DFT results

## solid Al2(C7H10NO)2(Me)4 (C7H10NO has SMILES [O-]N=C1CC2CCC1C2), molecular crystal, space group C2/c, 2 formula units per primitive cell
rev-vdW-DF2 results
minimum intermolecular Al–C distance: 4.25 angstrom